Mo2Ru5 in R-3m
functional: r²SCAN+SOC
density of states within about 0.2 eV of the Fermi energy: 1.114 states/eV per atom

CoNb5W4 in P4/mmm, +1.5% biaxial strain in the (100) plane
functional: GAM
remark: not the ground state; doubtful
density of states within about 0.2 eV of the Fermi energy: 0.817 states/eV per atom